Within r2SCAN, Cd1 O3 S1 Zn3 (space group Pm) (remark: without LO-TO splitting) is found to have a maximum zone-center phonon frequency (no LO-TO splitting) of 546 cm⁻¹.